{"formula": "clean In-adatom InN(0001)-(2×2) surface", "case": "reaction SiH2Cl2(g) → SiH2Cl* + Cl* (dissociative adsorption; SiH2Cl goes to the In adatom and Cl to the In rest atom) at an adatom and the nearest rest atom (bare In and bare In), surface supercell of 1.30 nm²", "xc": "r2SCAN+rVV10", "remark": "its electronic state is in doubt; the path was followed in a higher electronic state", "Si-In distance in the product between the atoms that were meant to bond [Å]": 3.19, "d_Cl-In (new bond, final state) [Å]": 2.45}